Computed values

compound & system & functional & remark & binding constant expressed as log10 K at 25 °C & standard molar Gibbs energy of reaction at 25 °C [kJ mol⁻¹] \\
\hline
aqueous complex formation ([Pb(H$_2$O)$_6$]^2+ + HO$_2$^- = [Pb(HO$_2$)(H$_2$O)$_4$]^+ + 2 H$_2$O) & ligand, in any protonation state: peroxide & ωB97M-V/SMD//B3LYP-D4 with no outer waters & this method missed its lab check; the method's mean absolute error on like measurements is 8.1 log units & 11.7 & -67.0 \\